First-principles data

When CH3C(O)CHCCH2 on Al/Ir-terminated IrAl(110) is calculated with rev-vdW-DF2 (remark: this method missed its lab check on binding energies), the harmonic ΔG_ads at 200 °C, 10 Pa is -1.22 eV, the harmonic ΔG_ads at 300 °C, 10 Pa is -0.91 eV and the harmonic ΔG_ads at 400 °C, 10 Pa is -0.60 eV.
When a pair made of substitutional tin and a fluorine interstitial in silicon-I (charge 0, spin 1/2, about Cs symmetry, nucleus: Si with 4 Si at 2.33 to 2.37 Å, 3.22 Å from the atom with the most spin, mean of 2 alike) is calculated with PBEsol on HSE06 geometries (remark: this charge is never the stable one; probably depends on the cell's size), the net spin within the atom's Voronoi cell is 0.018 electrons.
We ran DD-PBE0 on HSE06 geometries on substitutional fluorine on the oxygen site in monoclinic hafnium oxide [P21/c, #14] (charge 0, spin 1/2, on the O site with 3 Hf at a mean 2.08 Å, about C1 symmetry, nucleus: Hf with 7 O at 2.06 to 2.28 Å, 3.27 Å from the atom with the most spin) (remark: hardly checked against measurements for such a metal; the orbital term is left out, and may be large; the isotropic part lacks core polarization) and found that its A_iso(¹⁷⁷Hf) is -5.85 MHz and its ¹⁷⁷Hf anisotropic hyperfine parameter b (A∥ = a + 2b) is 2.42 MHz.
When the cell's unreacted C-H bonds (12, held in place) around the step C-H* + SiMe3(NMe2) → C-SiMe3* + HNMe2 on H/diamond(111) (one H on each outermost C) (A_cell = 0.9 nm²) is calculated with PBEsol Born charges (remark: not checked against measurements; the product may have lower forms; rough, from few k-points), the post-reaction IR intensity summed over their stretching modes, with the field perpendicular to the surface is 119 km/mol.
We ran r²SCAN on rhodium (Rh) [Fm-3m, #225] (tensile loading in the [100] direction, uniaxial stress state) (remark: run without spin, though a magnetic state lies lower at the highest stress) and found that its lowest normal-mode frequency of a small supercell at tensile strain ε = 10% (centre-of-mass translations omitted, negative for an unstable mode) is 1.36 THz.
We ran scalar-relativistic ωB97M-V on an isolated neutral As–Nb atom pair (head-on approach along the lowest potential curve found, at the stated c.m. energy) (remark: not checked against measurements) and found that its distance of closest approach at 1 eV is 1.810 Å, its distance of closest approach at 3 eV is 1.739 Å, its distance of closest approach at 10 eV is 1.592 Å, its distance of closest approach at 30 eV is 1.382 Å, its distance of closest approach at 100 eV is 1.109 Å and its distance of closest approach at 300 eV is 0.855 Å.
When wurtzite AlN alloyed with Li and P at 16.7% and 16.7% of the cation sites, respectively (cell and ions relaxed to zero stress, one Al32Li8P8N48 SQS cell, single ferroelectric domain) is calculated with HSE06 (remark: the same calculation in r2SCAN+rVV10 missed its lab check), the piezoelectric tensor component d33 is 8.1 pm/V, the piezoelectric tensor component d31 is -2.4 pm/V, the piezoelectric tensor component d15 is -1.9 pm/V and the thin-film piezoelectric coefficient d33,f along c, substrate-clamped is 6.42 pm/V.
We ran rev-vdW-DF2 on the Si/Ti-terminated (131) surface of C54-type TiSi2 with an adsorbed NH2 layer (lattice constants a < b < c) (lateral cell area: 1.11 nm²) (remark: not checked against measurements; at best metastable in rev-vdW-DF2; lies above a mixture of thinner and denser layers in rev-vdW-DF2) and found that its average formation energy per adsorbate with respect to NH3 and H2 gases, 13.6 adsorbates/nm² is -0.29 eV.